Computed values

Crystal	Space group	System	Theory	Remark	Result
the gas-phase dissociation AlMe2(NMe3) → AlMe(NMe3) + CH3	-	-	ωB97M-V//ωB97X-D3(BJ)	not checked against measurements	bond dissociation energy (BDE) at 0 K 2.20 eV
clean Si(001)-2×1, with its top layer of Ge	-	reaction Si (second layer) + Ge (top layer) → Si (top layer) + Ge (second layer) (direct exchange between the top two layers; the two bonded atoms swap places directly, with no adatom or vacancy to help), 2.36 nm² cell	r²SCAN+rVV10	-	ZPE correction to E_a -0.04 eV; zero-point energy correction to the reaction energy 0.00 eV
the transition state of the gas-phase insertion SiF4 + SiH2 → SiH2FSiF3	-	singlet path	ωB97X-D3(BJ)	-	abs(ν_imag) 154 cm⁻¹; overall charge on the first reactant's atoms by Hirshfeld (stockholder) partitioning -0.10 e
free-standing 2H-WSe2 monolayer containing Re_W beside V_Se	-	-	r²SCAN+rVV10 + SOC	such values missed their lab check	(+1/0) thermodynamic transition level above the valence band edge 0.06 eV; (+1/0) thermodynamic transition level below the conduction band edge 1.35 eV; vacuum-referenced (+1/0) charge transition level -5.03 eV; (0/-1) thermodynamic transition level above the valence band edge 1.15 eV; (0/-1) thermodynamic transition level below the conduction band edge 0.26 eV; vacuum-referenced (0/-1) charge transition level -3.94 eV
wurtzite-type AlN(0001) capacitor with Al-terminated NiAl(001) electrodes at zero bias	-	8 cation monolayers, CsCl-structured NiAl epitaxially strained to the film, atomically sharp interfaces, single domain, layers counted from the interface P points away from	r²SCAN+rVV10	not checked against measurements; the electrode is strained by up to 6.0%	out-of-plane component of the cation–anion relative polar displacement for cation layer 7 0.60 angstrom; out-of-plane component of the cation–anion relative polar displacement for cation layer 8 0.63 angstrom
bare monoclinic HfO2(-111)	-	etch step HCl(g) → Cl (on 1 Hf) + H (on 1 O) (HCl splitting its H-Cl bond, starting over Hf and O), 1.31 nm² cell	r²SCAN+rVV10	not checked against measurements; no saddle was found	energy barrier from the start of the reaction path 0.00 eV
monoclinic (P21/c) HfO2 with Er on 12.5% of the cation sites and compensating vacancies on 3.12% of the O sites	-	stress-free, one quasi-random Hf28Er4O62 cell	HSE06 hybrid DFT	not checked against measurements	shortest pseudocubic lattice parameter 5.171 angstrom; intermediate edge length of the pseudocubic cell 5.197 angstrom; longest pseudocubic lattice constant 5.326 angstrom
SrTiO3	#221	cubic perovskite lattice, sheared along [100] on the (001) plane, other strains unconstrained	HSE06 on r²SCAN geometries	in r2SCAN the structure is unstable, or nearly so, even before it's strained; on a coarse k-mesh that may miss the band edges	band gap at the r2SCAN maximum stress 1.38 eV
2H-MoTe2	P63/mmc	Sb on Mo's site	r²SCAN+rVV10 with HSE06 band edges	a charge may not be stable; this method missed its lab check	q_min (lowest stable charge state) -2 e
SiCH3* + H* → CH4* + Si* on Ni(111)	-	-	harmonic transition-state theory on optB88-vdW//rev-vdW-DF2	the same calculation in rev-vdW-DF2 missed its lab check on barriers	log10 k_fwd (s⁻¹ per site, unit coverages) at 200 °C -10.3; log10 k_fwd (s⁻¹ per site, unit coverages) at 300 °C -6.2; log10 k_fwd (s⁻¹ per site, unit coverages) at 400 °C -3.3; log10 of the backward rate constant in site⁻¹ s⁻¹ at 300 °C and unit coverages -2.2
a shorted capacitor of tetragonal (P4mm) KNbO3 (001) between Ag(001) electrodes	-	17 cation planes thick, ending in KO, fcc Ag strained to fit the film, abrupt single-domain model	TASK on r²SCAN+rVV10 geometries	not checked against measurements; sensitive to the k-mesh; carriers spilled into the film in r2SCAN+rVV10, so barriers and fields reflect a pinned band edge, not the interface	normal component of the electric field within the film (negative if directed against the polarisation) -3.5 MV/cm
HfZrO4	P-1	Zn on Zr's site, an ordered alloy	HSE06 hybrid DFT	this charge state isn't settled	nearest-neighbour distance d_NN of Zn (neighbour: O), charge +2 1.95 angstrom; off-center displacement of Zn (charge state +2) 0.82 angstrom; nearest-neighbour distance d_NN of Zn (neighbour: O), charge +1 2.01 angstrom; off-center displacement of Zn (charge state +1) 0.54 angstrom; nearest-neighbour distance d_NN of Zn (neighbour: O), charge 0 2.00 angstrom; off-center displacement of Zn (charge state 0) 0.30 angstrom
gaseous AlBrI2	-	name: bromodiiodoaluminium	PBE0-D3(BJ)//ωB97X-D3(BJ)	not checked against measurements	vertical electron affinity EA_v 0.47 eV; AEA 1.78 eV; VDE of the anion 2.73 eV
freestanding anatase-phase (I41/amd) TiO2 nanosheet with (100) faces and 8 cation layers	-	cell: 2×1, cell area: 72 Å², HF uptake: 4 per face per cell	one-shot HSE06 on r²SCAN+rVV10 orbitals and geometries	not checked against measurements	surface energy σ (mean of both faces, relative to the crystal and free HF at 0 K) -0.43 J m⁻²; average adsorption energy E_ads per HF molecule, referenced to the clean slab (negative if favourable) -1.261 eV
α-quartz SiO2	P3221	As on Si's site next to interstitial H, net spin 1 μB at charge +1 and 0 μB at charge 0, in a metastable form at charge +1	HISS	it has rearranged away from the named sites; one charge is never the lowest (negative U); such values missed their lab check	E(q = +1, R_eq of q = 0) − E(q = +1, R_eq of q = +1) 1.56 eV; E(q = 0, R_eq of q = +1) − E(q = 0, R_eq of q = 0) 1.78 eV
gas-phase electron-impact dissociative ionization e + ZrHCl → ZrH⁺ + Cl + 2e	-	-	B2GP-PLYP-D3(BJ)//ωB97X-D3(BJ)	not checked against measurements	0 K thermochemical threshold energy 11.82 eV